Calculated properties

DFT (PBEsol) run on AlP6Y5 (space group P-6m2) finished: mean atomic volume = 26 Å³/atom